DFT results

| Crystal | Space group | System | Theory | Remark | Result |
|---|---|---|---|---|---|
| NbAl3 | I4/mmm | Nb-site In | r2SCAN meta-GGA | not checked against measurements | dissolution energy of In with elemental bulk In and Nb as reference states 4.38 eV |
| NbN | P-6m2 | interstitial Cl, most stable site, Cl takes a site of N and pushes that atom out, Cl next to 6 Nb and 9 N, host N displaced off the lattice sites, Cl taken from Cl2 gas | RPBE on rescaled r2SCAN geometries | not checked against measurements; the small cell strains the interstitial, raising its energy | dissolution energy neglecting zero-point vibrations 8.05 eV; heat of solution with the ZPE correction calculated in r2SCAN 8.11 eV |
| TaN | P-6m2 | one Ar atom captured by the N monovacancy, Ar with 6 Ta and 8 N neighbors, including vacancy formation, chemical potentials from gaseous Ar and pure N | r2SCAN+rVV10 on rescaled r2SCAN geometries | not checked against measurements | dissolution energy neglecting zero-point vibrations 14.43 eV; heat of solution with the ZPE correction calculated in r2SCAN 14.50 eV |
| an extra Ta atom in amorphous Ti38B25N37 | - | relaxed from the largest voids, mean over sites | RPBE on r2SCAN geometries | not checked against measurements; a learned potential made the glass; the glass settled further at some sites | E_sol (ref. bulk Ta) -0.09 eV |
| an extra Co atom in amorphous Al3O3N | - | charge +3, Fermi level at mid-gap, mean over cells' lowest sites | DD-PBE0 on r2SCAN geometries | not checked against measurements; a learned potential made the glass | E_sol (ref. free Co atom) -0.71 eV |
| HfN | Fm-3m | Hf-site Rh, Δμ_i ≤ 0 and vacancy E_f ≥ 0 as the only bounds on the rich limits, no limits from other compounds | RPBE on r2SCAN geometries | not checked against measurements | heat of solution of bulk rhodium at the Hf-rich limit 2.92 eV; heat of solution of bulk rhodium at the N-rich limit 2.15 eV |
| Ta4N5 | I4/m | Os interstitial | optB86b-vdW on r2SCAN geometries | not checked against measurements | dissolution energy of Os, referenced to bulk Os 4.54 eV |
| Si22C22O33H66 model of organosilicate glass (SiCOH) with a methyl-to-silicon ratio of 1 | - | one NO molecule, lowest-energy site in one cell, centered 2.64 Å from the nearest atom of the pristine glass, shortest contact N–H 2.49 Å | r2SCAN on r2SCAN+rVV10 geometries | not checked against measurements; the glass is a bond-switching model; the search can miss sites where the gas takes an electron or reacts | E_sol (vs. free gas, < 0 if bound) -0.09 eV |
| Ni2Si | Pnma | Bi on Si's site, rich limits set by the pure elements or spontaneous vacancies, ignoring other compounds | r2SCAN meta-GGA | not checked against measurements | heat of solution of bulk bismuth at the Ni-rich limit 2.33 eV; heat of solution of bulk bismuth at the Si-rich limit 3.91 eV |
| W2C | P-31m | Li interstitial | optB86b-vdW on r2SCAN geometries | not checked against measurements | dissolution energy of Li, referenced to bulk Li 2.62 eV |
| TiSi2 | Cmcm | Ti-site Os, Δμ_i ≤ 0 and vacancy E_f ≥ 0 as the only bounds on the rich limits, no limits from other compounds | optB86b-vdW on r2SCAN geometries | not checked against measurements | heat of solution of bulk osmium at the Ti-rich limit 2.78 eV; heat of solution of bulk osmium at the Si-rich limit 1.08 eV |
| Mo2C | Pbcn | Ag on C's site | r2SCAN meta-GGA | not checked against measurements | solution energy of Ag relative to bulk Ag and diamond 7.40 eV |
| IrSi | Pnma | Al on Si's site | optB86b-vdW on r2SCAN geometries | not checked against measurements | dissolution energy of Al with elemental bulk Al and Si as reference states 0.17 eV |
| amorphous hydrogenated silicon-rich nitride (SiN:H) with 13 atomic percent hydrogen (simulation cell Si52N56H16) | - | one H2 molecule, min.-energy site, 1 cell, d(center–nearest atom) = 2.18 Å in pristine glass, min. contact d(H···H) = 2.05 Å | r2SCAN on r2SCAN+rVV10 geometries | not checked against measurements; the glass is a bond-switching model | E_sol (vs. free gas, < 0 if bound) 0.02 eV |
| RhSi | Pnma | Si-site Ni, Δμ_i ≤ 0 and vacancy E_f ≥ 0 as the only bounds on the rich limits, no limits from other compounds | RPBE on r2SCAN geometries | not checked against measurements | heat of solution of bulk nickel at the Rh-rich limit 1.00 eV; heat of solution of bulk nickel at the Si-rich limit 2.58 eV |
| V2AlC | P63/mmc | Al-site Sb | RPBE on r2SCAN geometries | not checked against measurements | dissolution energy of Sb with elemental bulk Sb and Al as reference states 0.78 eV |
| TiC | Fm-3m | one P atom captured by the C monovacancy, C vacancy creation plus P insertion beside 6 Ti, chemical potentials set by P2 gas and pure carbon | PBEsol on rescaled r2SCAN geometries | not checked against measurements | dissolution energy neglecting zero-point vibrations -0.21 eV; heat of solution with the ZPE correction calculated in r2SCAN -0.15 eV |
| MoP | P-6m2 | one C atom captured by the Mo monovacancy, 3 P and 1 Mo around C, counting Mo vacancy formation relative to pure Mo, C supplied by CH4 with loss of H2 | r2SCAN+rVV10 on rescaled r2SCAN geometries | not checked against measurements | dissolution energy neglecting zero-point vibrations 5.78 eV; heat of solution with the ZPE correction calculated in r2SCAN 5.24 eV |
| Ni2Al3 | P-3m1 | one Ar atom captured by the Al monovacancy, the lowest of the inequivalent Al sites, Ar next to 5 Al and 2 Ni, host Ni displaced off the lattice sites, including the vacancy's formation, Ar taken from Ar gas, removed Al referred to the pure element | RPBE on rescaled r2SCAN geometries | not checked against measurements | dissolution energy neglecting zero-point vibrations 6.21 eV; heat of solution with the ZPE correction calculated in r2SCAN 6.24 eV |
| Ta5N6 | P63/mcm | Ta-site In, most stable of the symmetry-inequivalent sites | PBEsol on r2SCAN geometries | not checked against measurements | dissolution energy of In with elemental bulk In and Ta as reference states 3.64 eV |
| IrO2 | P42/mnm | Ir-site Zr | r2SCAN meta-GGA | not checked against measurements | dissolution energy of Zr with elemental bulk Zr and Ir as reference states -7.08 eV |
| Nb4N3 | I4/mmm | one O atom captured by the Nb monovacancy, the lowest of the inequivalent Nb sites, O next to 5 Nb, host N displaced off the lattice sites, including the vacancy's formation, O taken from H2O with release of H2, removed Nb referred to the pure element | r2SCAN meta-GGA | not checked against measurements | dissolution energy neglecting zero-point vibrations 0.06 eV; ZPE-corrected solution energy -0.17 eV |
| glassy ZrSiO4 | - | one N2 molecule, lowest-energy site in one cell, centered 2.25 Å from the nearest atom of the pristine glass, shortest contact N–O 2.49 Å | r2SCAN on r2SCAN+rVV10 geometries | not checked against measurements; a learned potential made the glass | E_sol (vs. free gas, < 0 if bound) 0.59 eV |
| MoC | P-6m2 | Mo-site Ag | PBEsol on r2SCAN geometries | not checked against measurements | dissolution energy of Ag with elemental bulk Ag and Mo as reference states 5.08 eV |
| ZrN | Fm-3m | N-site Pd, Δμ_i ≤ 0 and vacancy E_f ≥ 0 as the only bounds on the rich limits, no limits from other compounds | optB86b-vdW on r2SCAN geometries | not checked against measurements | heat of solution of bulk palladium at the Zr-rich limit 2.52 eV; heat of solution of bulk palladium at the N-rich limit 5.34 eV |
| TiAl3 | I4/mmm | Sc on Al's site, the lowest of the inequivalent sites | RPBE on r2SCAN geometries | not checked against measurements | dissolution energy of Sc with elemental bulk Sc and Al as reference states 0.52 eV |
| TiAlN2 | I41/amd | I trapped at a vacancy of N, I next to 3 Al and 3 Ti and 10 N, including the vacancy's formation, I taken from I2 gas, removed N referred to the pure element | r2SCAN meta-GGA | not checked against measurements; the small cell strains the trapped impurity, raising its energy | dissolution energy neglecting zero-point vibrations 12.85 eV; ZPE-corrected solution energy 12.89 eV |
| TaC | Fm-3m | one S atom captured by the C monovacancy, 6 Ta and 12 C around S, counting C vacancy formation relative to pure C, S supplied by H2S with loss of H2 | PBEsol on rescaled r2SCAN geometries | not checked against measurements | dissolution energy neglecting zero-point vibrations 1.75 eV; heat of solution with the ZPE correction calculated in r2SCAN 1.69 eV |
| added Zr atom in a-Mo2C | - | geometry-optimized from the largest cavities, site average | RPBE on r2SCAN geometries | not checked against measurements; a learned potential made the glass | E_sol (ref. bulk Zr) 0.20 eV |
| glassy Y2Si2O7 | - | one triplet O2 molecule, min.-energy site, 1 cell, d(center–nearest atom) = 2.42 Å in pristine glass, min. contact d(O···O) = 2.53 Å | rev-vdW-DF2 on r2SCAN+rVV10 geometries | not checked against measurements; a learned potential made the glass; the search can miss sites where the gas takes an electron or reacts | E_sol (vs. free gas, < 0 if bound) 0.35 eV |
| an extra Ag atom in amorphous HfO2 | - | charge +1, Fermi level at mid-gap, mean over cells' lowest sites | PBEsol on r2SCAN geometries | not checked against measurements; a learned potential made the glass; the glass settled further in some cells | E_sol (ref. bulk Ag) 1.30 eV; E_sol (ref. free Ag atom) -1.78 eV |
| RuSi | Pm-3m | Au on Ru's site | PBEsol on r2SCAN geometries | not checked against measurements; may not be converged with the cell's size | dissolution energy of Au with elemental bulk Au and Ru as reference states 3.50 eV |